Calculated properties

NiCuAl in I4mm, -1% biaxial strain in the (100) plane
functional: DFT-PBEsol
remark: doubtful
strain normal to the (100) plane: 2.180 %